First-principles data

Zn3BeTe4 (#215)
functional: HSEsol
volume: 26.4 Å³ per atom

MnAu (P4/mmm), (112) surface
functional: r²SCAN
surface energy per unit area: 1.33 J m-2